When N on Ga's site in wurtzite GaN [P63mc] (charge -1, spin 1/2, about Cs symmetry, nucleus: Ga with 4 N at 1.86 to 1.97 Å, 3.45 Å from the atom with the most spin) is calculated with PBEsol on HSE06 geometries (remark: the isotropic part lacks core polarization), the ⁶⁹Ga isotropic hyperfine coupling is -12.4 MHz and the Ga-69 dipolar hyperfine constant A_dip (A∥ = A_iso + 2A_dip) is 0.97 MHz.